Calculated properties

HSE06 run on NpNi2Si2 (I4/mmm) (remark: doubtful: the cells may be in different spin or electronic states, so their differences needn't come from the stated change) finished: largest on-site spin moment = 3.111 μB
LDA run on Ba₂IrCoCd₄ intermetallic (#38) finished: density of electronic states g(E) within roughly 0.2 eV on either side of the Fermi level = 0.808 states/eV per atom, near-EF spin polarization = -27.33 %, largest on-site spin moment = 0.798 μB
PET-OMat-S (machine-learned potential) run on HfFe₂ intermetallic (#227), on the lattice of HfMo2 (remark: without LO-TO splitting) finished: highest optical phonon frequency at Γ = 114 1/cm
revTPSS run on Sn₂La₂O₇ pyrochlore, -3% uniaxial strain along [001] finished: orientationally averaged effective hole mass (harmonic average) = 0.964 mₑ, energy difference ΔE with respect to the unstrained lattice = 8.025 meV/atom, uniaxial stress (+ tensile, − compressive) = -5.795 GPa
LDA run on Al₂Ga₂NAs₃ (#156) (remark: doubtful: it includes the strain energy of another functional's geometry) finished: ΔEf = -0.3 eV per atom
r2SCAN run on NaBa4Ta3O12 (Im-3m), +1.5% shear strain between [110] and [001] finished: energy difference ΔE with respect to the unstrained lattice = 0.838 meV/atom, τ_shear = 1.261 GPa
SOGGA run on palladium tantalum fluoride PdTaF₆ (#225) finished: G_Hill = 1.29 GPa, VRH Young's modulus = 3.81 GPa, elastic modulus C11 = 40.30 GPa, elastic modulus C12 = 38.26 GPa, elastic modulus C44 = 1.50 GPa, Poisson's ratio from the Hill-averaged bulk and shear moduli = 0.484
r2SCAN+rVV10 run on V2Mn4GeSi (I4mm) (remark: doubtful: it includes the strain energy of another functional's geometry) finished: energy difference ΔE with respect to the P4/mmm arrangement having 100% dissimilar-atom pairs = 105.5 meV/atom
SevenNet-l3i5 (machine-learned potential) run on Y₃FeAl₅ intermetallic (#189) (remark: not the ground state) finished: lowest Γ-point phonon frequency excluding acoustic modes (imaginary reported as negative) = 95.50 1/cm
PBEsol run on Nb₂W₅ intermetallic (#166) finished: V/N = 16 Å³ per atom
HSE06 run on calcium hafnium oxide Ca₂HfO₄ (#139) finished: crystallographic density Dx = 5.442 g/cm3, mean distance to the closest neighbouring atom = 2.078 Å, a-axis lattice constant = 4.041 Å, lattice parameter c = 12.06 Å, avg. NN distance at the Ca site (9 neighbors) = 2.717 Å
LDA run on La4PtPS2 (P2/m) finished: density of electronic states g(E) within roughly 0.2 eV on either side of the Fermi level = 0.709 states/eV per atom